Computed values

According to r²SCAN with semicore states, an O atom (bonded to 1 In and 2 Ga at 1.84 to 2.17 Å) in amorphous InGaZnO4 (defect-free, quenched sample 8) (remark: such values missed their lab check; a learned potential made the glass) has a quadrupole coupling C_Q of ¹⁷O of 4.96 MHz.